Computed values

ωB97M-V//ωB97X-D3(BJ) predicts that the gas-phase ligand-exchange reaction Rh(CH2CHCH2)3 + AlH3 → RhH(CH2CHCH2)2 + AlH2(CH2CHCH2) (remark: not checked against measurements; one step's saddle wasn't found in DFT) has an enthalpy of the singlet transition state for step 1 of 2 relative to the separated reactants at 298 K of -10.4 kJ mol⁻¹.
ωB97M-V//ωB97X-D3(BJ) predicts that the gas-phase reaction Al(CH3CH(CH3)O)(CH3)2 + Si(OH)3(Si(OH)3) → Al(Si(OH)3)(CH3)2 + Si(OH)3(OCH(CH3)2) (second reactant: a molecular model of an oxygen vacancy, which is an Si-Si bond; surface modeled: silica) (remark: not checked against measurements; another of the model's groups binds in the highest saddle, which may lie too low) has an enthalpy of the singlet transition state for step 2 of 2 relative to the separated reactants at 298 K of -39.5 kJ mol⁻¹.
PW6B95-D3(BJ)//ωB97X-D3(BJ) predicts that the gas-phase silylation Rh(EtCp)(chd) + SiH4 → Rh(SiH3)(chd) + EtCpH (EtCpH: 1-ethylcyclopentadiene, chd: 1,3-cyclohexadiene) (remark: not checked against measurements; part of the path wasn't followed, so the barrier may be higher) has an enthalpy of the singlet transition state for step 1 of 2 relative to the separated reactants at 298 K of 129.3 kJ mol⁻¹.
PW6B95-D3(BJ)//ωB97X-D3(BJ) gives the gas-phase ligand-exchange reaction TiBr4 + Al(C2H5)3 → Ti(C2H5)Br3 + Al(C2H5)2Br (remark: not checked against measurements) an enthalpy of the singlet transition state for step 1 of 2 relative to the separated reactants at 298 K of -29.7 kJ mol⁻¹.
PBE0-D3(BJ)//ωB97X-D3(BJ) predicts that the gas-phase reaction Mo(MeCp)(CO)2(NO) + Si(NH2)4 → Mo(NH2)(CO)2(NO) + Si(NH2)3(cyclo[C(CH3)CHCHCHCH]) (second reactant: a molecular model of an amino group; surface modeled: silicon nitride) (remark: not checked against measurements; another of the model's groups binds in the highest saddle, which may lie too low) has an enthalpy of the singlet transition state for step 1 of 2 relative to the separated reactants at 298 K of 144.8 kJ mol⁻¹.
r2SCAN-D4//ωB97X-D3(BJ) gives the gas-phase ligand exchange Ir(EtCp)(chd) + AlCl3 → Ir(chd)Cl + Al(EtCp)Cl2 (chd: 1,3-cyclohexadiene) (remark: not checked against measurements) an enthalpy of the singlet transition state for step 1 of 2 relative to the separated reactants at 298 K of -6.9 kJ mol⁻¹.
PW6B95-D3(BJ)//ωB97X-D3(BJ) gives HfI4 + CH3 → HfI3 + CH3I (abstraction, gas phase) (remark: the same calculation in ωB97M-V missed its lab check on activation energies; the saddle lies below the separated products; part of the path wasn't followed, so the barrier may be higher; strong spin-orbit coupling is left out) a transition-state enthalpy at 298 K (relative to the separated reactants, doublet path) of 45.4 kJ/mol.
CCSD(T)//ωB97X-D3(BJ) gives the gas-phase ligand exchange CrO2Cl2 + BH3 → CrH(O)2Cl + BH2Cl (remark: not checked against measurements; its basis overbinds saddles with such heavy atoms, so the barrier is probably too low) an enthalpy of the singlet transition state for step 2 of 2 relative to the separated reactants at 298 K of -40.1 kJ mol⁻¹.
r2SCAN-D4//ωB97X-D3(BJ) predicts that the gas-phase ligand exchange NiCp2 + Al(CH3)3 → Ni(CH3)Cp + Al(CH3)2Cp (remark: not checked against measurements; one step's saddle wasn't found in DFT) has an enthalpy of the activated complex at 298 K relative to the separated-reactant asymptote (triplet route, elementary step 1 of 2) of 25.3 kJ mol⁻¹.
PW6B95-D3(BJ)//ωB97X-D3(BJ) predicts that the homogeneous gas-phase conversion of Ir(acac)(CO)2 and SiH2Cl2 into IrCl(CO)2 and SiH2ClOC(CH3)(CHC(CH3)(O)) by exchange of ligands (acac: acetylacetonate) (remark: not checked against measurements) has an enthalpy of the singlet transition state for step 1 of 2 relative to the separated reactants at 298 K of 80.5 kJ mol⁻¹.
PBE0-D3(BJ)//ωB97X-D3(BJ) predicts that the gas-phase ligand-exchange reaction RuCl2(CO)3 + AlH3 → RuHCl(CO)3 + AlH2Cl (remark: not checked against measurements) has an enthalpy of the singlet transition state for step 2 of 2 relative to the separated reactants at 298 K of -235.3 kJ mol⁻¹.
r2SCAN-D4//ωB97X-D3(BJ) gives the insertion Ti(CH3)Cl3(g) + SiH2(g) → Ti(SiH2Cl)(CH3)Cl2(g) (remark: the same calculation in ωB97M-V missed its lab check on activation energies) an enthalpy of the singlet transition state for step 2 of 2 relative to the separated reactants at 298 K of -138.7 kJ mol⁻¹.
ωB97M-V//ωB97X-D3(BJ) predicts that the gas-phase reaction HfI4 + HOSiH2OSiH2OH → Hf(OSiH2OSiH2OH)I3 + HI (path: proton relay through the neighboring OH; second reactant: a molecular model of a pair of neighbouring silanols; surface modeled: silica) (remark: not checked against measurements; the direct proton transfer may be lower) has an enthalpy of the singlet transition state for step 2 of 2 relative to the separated reactants at 298 K of -59.7 kJ mol⁻¹.
PW6B95-D3(BJ)//ωB97X-D3(BJ) gives the gas-phase ligand exchange Rh(acac)3 + BH3 → RhH(acac)2 + BH2OC(CH3)(CHC(CH3)(O)) (acac: acetylacetonate) (remark: not checked against measurements) an enthalpy of the singlet transition state for step 1 of 2 relative to the separated reactants at 298 K of -5.7 kJ mol⁻¹.
PW6B95-D3(BJ)//ωB97X-D3(BJ) predicts that the gas-phase reaction Zr(N(CH3)2)4 + cyclo[NHSiH2NHSiH2] → Zr(NHSiH2NHSiH2N(CH3)2)(N(CH3)2)3 (second reactant: a molecular model of a silazane ring of two Si; surface modeled: silicon nitride) (remark: not checked against measurements; a structure keeps a stray imaginary mode) has an enthalpy of the singlet transition state for step 2 of 2 relative to the separated reactants at 298 K of -79.5 kJ mol⁻¹.
PW6B95-D3(BJ)//ωB97X-D3(BJ) predicts that the vapor-phase conversion of Ni(acac)2 and AlH3 into NiH(acac) and AlH2(acac) via exchange of ligands (acac: acetylacetonate) (remark: not checked against measurements; a ground state's spin is unsure) has an enthalpy of the activated complex at 298 K relative to the separated-reactant asymptote (triplet route, elementary step 2 of 2) of -152.6 kJ mol⁻¹.
PW6B95-D3(BJ)//ωB97X-D3(BJ) gives the protonolysis reaction TaI5(g) + N2H4(g) → Ta(NH2NH)I4(g) + HI(g) (remark: the same calculation in ωB97M-V missed its lab check on activation energies) an enthalpy of the singlet transition state for step 2 of 2 relative to the separated reactants at 298 K of -44.8 kJ mol⁻¹.
PBE0-D3(BJ)//ωB97X-D3(BJ) predicts that the gas-phase ligand exchange Cu(Me-amd) + AlCl3 → CuCl + Al(Me-amd)Cl2 (Me-amd: N,N'-dimethylacetamidinate) (remark: not checked against measurements) has an enthalpy of the singlet transition state for step 2 of 2 relative to the separated reactants at 298 K of -233.4 kJ mol⁻¹.
ωB97M-V//ωB97X-D3(BJ) predicts that the gas-phase ligand-exchange reaction MoF6 + BCl3 → MoClF5 + BCl2F (remark: not checked against measurements) has an enthalpy of the singlet transition state for step 1 of 2 relative to the separated reactants at 298 K of 62.6 kJ mol⁻¹.
PBE0-D3(BJ)//ωB97X-D3(BJ) gives the gas-phase I/N(CH3)2 exchange between TiI4 and Al(N(CH3)2)3 yielding Ti(N(CH3)2)I3 and Al(N(CH3)2)2I (remark: not checked against measurements; part of the path wasn't followed, so the barrier may be higher) a relative enthalpy ΔH of the singlet TS at 298 K (separated reactants as zero) of -22.3 kJ mol⁻¹.
ωB97M-V//ωB97X-D3(BJ) predicts that the gas-phase ligand-exchange reaction RhCl3 + BH3 → RhHCl2 + BH2Cl (remark: not checked against measurements; a ground state's spin is unsure; part of the path wasn't followed, so the barrier may be higher) has an enthalpy of the singlet transition state for step 1 of 2 relative to the separated reactants at 298 K of -128.4 kJ mol⁻¹.
ωB97M-V//ωB97X-D3(BJ) gives the gas-phase ligand-exchange reaction TiBr4 + Al(CH3)3 → Ti(CH3)Br3 + Al(CH3)2Br (remark: not checked against measurements) an enthalpy of the singlet transition state for step 2 of 2 relative to the separated reactants at 298 K of -14.8 kJ mol⁻¹.
ωB97M-V//ωB97X-D3(BJ) predicts that the gas-phase reaction HfCpCl3 + cyclo[OSiH2OSiH2OSiH2OSiH2] → Hf(OSiH2OSiH2OSiH2OSiH2Cl)CpCl2 (second reactant: a molecular model of a siloxane ring of four Si; surface modeled: silica) (remark: not checked against measurements; part of the path wasn't followed, so the barrier may be higher) has a relative enthalpy ΔH of the singlet TS at 298 K (separated reactants as zero) of 51.1 kJ mol⁻¹.
r2SCAN-D4//ωB97X-D3(BJ) predicts that the gas-phase ligand-exchange reaction Rh(CH2CHCH2)(CO)2 + SiH2Cl2 → RhCl(CO)2 + SiH2ClCH2CHCH2 (remark: not checked against measurements) has an enthalpy of the singlet transition state for step 2 of 2 relative to the separated reactants at 298 K of 85.3 kJ mol⁻¹.